DFT results

Q: What does DFT (r2SCAN) give for TiMoSi4 (space group Cmmm)?
A: The formation energy is -0.40 eV per atom.

Task: estimate the r2SCAN+U result for CrMoSiO6 (space group P42nm).
Answer: formation energy -2.41 eV per atom

Q: What does hybrid DFT (HSE06) give for TlSc3Te5 (space group C2/m)?
A: The formation energy is -1.28 eV per atom.

Task: estimate the DFT (r2SCAN) result for Ga4OSe5 (space group P3m1).
Answer: formation energy -0.84 eV per atom